Computed values

When AlSc4N5 (space group R-3m, no. 166) (+2% biaxial strain in the (0001) plane, other dimensions held) is calculated with GGA-PBE, the energy relative to the unstrained cell is 13.71 meV/atom and the mean in-plane stress, positive in tension is 9.678 GPa.

We ran PBE+D3(BJ) on Sb2STe2 (space group R3m, no. 160) (+1% biaxial strain in the (0001) plane, other dimensions held) and found that its energy relative to the unstrained cell is 1.893 meV/atom and its mean in-plane stress, positive in tension is 1.071 GPa.

When In4GaP3As2 (space group R3m, no. 160) (+2.4% biaxial strain in the (0001) plane, other dimensions held) is calculated with GGA-PBEsol, the energy relative to the unstrained cell is 12.57 meV/atom and the mean in-plane stress, positive in tension is 3.210 GPa.

When Y2HfGeO7 (space group Cm) (+1.6% uniaxial strain along [010]) is calculated with GGA-PBEsol, the energy relative to the unstrained cell is 0.597 meV/atom and the uniaxial stress, positive in tension is 0.934 GPa.